[DD-RSH-CAM] monoclinic arsenic triselenide (P2_1/c), Pt_As, Wyckoff position 4e, coordinated by 3 Se at 2.42 Å on average: distance from the Pt atom to its nearest neighbour, Se (charge +1) = 2.43 Å, displacement of the Pt atom from the lattice site (charge +1) = 0.58 Å, distance from the Pt atom to its nearest neighbour, Se (charge 0) = 2.44 Å, displacement of the Pt atom from the lattice site (charge 0) = 0.53 Å, distance from the Pt atom to its nearest neighbour, Se (charge -1) = 2.43 Å, displacement of the Pt atom from the lattice site (charge -1) = 0.54 Å